Simulation summary

At the HSE06 level, Al5InSb6 (R3) shows a volume per atom of 30.2 A^3/atom.
According to MACE-MPA-0 (machine-learned potential), Mo3Nb2Ti (Cmmm) has a volume per atom of 16.7 A^3/atom.